First-principles data

Task: estimate the PBEsol result for USeTe (Pnma).
Answer: a 7.716 Å, lattice parameter b 4.163 Å and cell parameter along the c axis 9.149 Å

Q: What does r2SCAN give for Ca on the La site (13-fold site) in orthorhombic Mg4La2RhAg (Amm2, orthorhombic) (1/8 substitution)?
A: The a is 8.269 Å, the lattice parameter b is 4.470 Å, the cell parameter along the c axis is 10.45 Å, the mean dopant–neighbour distance over the 13 closest atoms is 3.424 Å and the change in cell volume per atom is -0.564 %.